First-principles data

- cobalt disilicide [Fm-3m], argon diffusing interstitially, at rest Ar takes a site of Co and pushes that atom out: PBEsol on rescaled r2SCAN geometries (remark: not checked against measurements; the small cell strains the saddle, raising its energy; an unconverged hop may be higher; a lower path may have been missed) migration barrier for diffusion in three dimensions (without zero-point energy) 2.86 eV, migration barrier for diffusion in three dimensions (with zero-point energy from r2SCAN) 2.85 eV
- amorphous mixed oxide of indium, gallium and zinc in the atomic proportions 10:1:1, In atom (bonded to 5 O; 3.96 Å from the defect) at an O vacancy holding one H (charge +1; as H on metal; the missing O was bonded to 2 In and 1 Ga; nearest metals Ga at 2.0 Å, In at 2.3 Å, In at 2.7 Å, Zn at 3.7 Å and Ga at 3.8 Å): HSE06 on r2SCAN geometries (remark: such values missed their lab check, which had only other elements; a learned potential made the glass; the sign means little, as η is near 1) quadrupole coupling C_Q of ¹¹⁵In 207 MHz
- F on O's site in amorphous InGaZnO4 (cooled at 3 K/ps), at an O site originally bonded to Ga at 1.84 Å, Ga at 1.86 Å, In at 2.20 Å: HISS (remark: a learned potential made the glass; not checked against measurements; one site in one model) Fermi level, counted upwards from the conduction band minimum, at which the ion takes two electrons and parts into a neutral O vacancy and a distant ion (charge +1) 0.21 eV
- the first transition state in the aqueous cleavage of the Si-N bond of Si(SiH3)3-NHSiH3 (a cluster model of silicon-rich nitride) by F⁻, 3 further explicit waters, etchant at 1 mol/L, associative path; at this point: Si-F forms: B3LYP-D4/C-PCM Si-N distance (bond to the leaving group) 1.771 Å, magnitude of the imaginary frequency 88 cm-1, Si-F distance (forming bond) 2.142 Å, angle between the forming bond and the bond to the leaving group 84 degrees
- α-cristobalite SiO2(101) surface with a single-silanol density of 4.9 nm⁻², reaction Ni(CO)4 → Ni(CO)3* + CO (neutral ligand's displacement), 1.63 nm² cell: transition-state theory on r2SCAN+rVV10 (remark: not checked against measurements) log10 of the rate constant of crossing the barrier in s⁻¹ (from the adsorbed state, 300 °C) 2.7, log10 of the rate constant of crossing the barrier in s⁻¹ (from the adsorbed state, 400 °C) 4.4
- RuOF4 + HBr → RuOBrF3 + HF (gas-phase protonolysis): PW6B95-D3(BJ)//ωB97X-D3(BJ) (remark: the same calculation in ωB97M-V missed its lab check on activation energies; part of the path wasn't followed, so the barrier may be higher) activation enthalpy at 298 K (from separated reactants, singlet path) 36.4 kJ/mol
- gas-phase dissociative ionization e⁻ + MnCp(C2H4)(CO)2 → Mn(C2H4)(CO)2 + Cp⁺ + 2 e⁻: B2GP-PLYP-D3(BJ)//ωB97X-D3(BJ) (remark: not checked against measurements; the double hybrid and the other functionals disagree; spin-contaminated) thermochemical threshold energy at 0 K 13.34 eV
- Mn impurity at the coincidence-matched Rh(111)/Ta(110) (bcc) heterointerface, one solute atom per 0.75 nm², matched at 6:5 surface cells, rotated by 19.5°, Ta strained by -0.4% and -2.4%: DFT (PBEsol) (remark: the same calculation in r2SCAN missed its lab check; an idealized interface, with no sites tried inside the Ta; the conductor would break within itself first) Rice-Wang change in the work of separation per solute atom (negative if embrittling) (solute on the Ta fracture surface) 1.29 eV
- second transition state of water-phase In-O scission in the In silicate model In(OH)2(H2O)-OSi(OH)3 by HCl, 3 further explicit waters, etchant at 1 mol/L, its parts already together, a path on which the metal first binds the new group; at this point: 2 H transfers: ωB97M-V/SMD//B3LYP-D4 In-O Wiberg bond order (bond to the leaving group) 0.28, intrinsic atomic orbital charge on the central In 1.46 e, intrinsic atomic orbital charge on the leaving O -0.92 e
- monoclinic gallia, vacancy–titanium complex (V_Ga–Ti_Ga), charge +1, spin 1/2, on the Ga site with 4 O at a mean 1.84 Å and the Ga site with 4 O at a mean 1.84 Å, about C2 symmetry, nucleus: O with 4 Ga at 1.88 to 2.10 Å, 2.79 Å from the atom with the most spin, mean of 2 alike: HSE06 hybrid DFT (remark: the ground state is unsure; may be spin-contaminated) principal ¹⁷O hyperfine value (smallest in size) 0.90 MHz, principal ¹⁷O hyperfine value (middle in size) 0.97 MHz, principal ¹⁷O hyperfine value (largest in size) -11.2 MHz, core-polarization part of the isotropic ¹⁷O hyperfine coupling 3.12 MHz
- Mo(110) with no preadsorbed species, band of the C-N stretch of NH bonded to C and two Mo (mixed with the bend of CH bonded to two C and two Mo; one mode per cell) at the reacting site after the step aniline → NHPh* + H* (aniline dissociates at a bond to H), 1.1 nm² cell: DFT (PBEsol) (remark: the product may have lower forms) mean length of the stretching bonds 1.408 Å
- PbZrO3 [Pbam], Nb on Pb's site, on the 4h site with 8 O neighbours at a mean 2.73 Å: r2SCAN with HSE06 band edges (remark: such peaks were too low in GaN) emission peak if radiative (hole capture at charge +1) 1.84 eV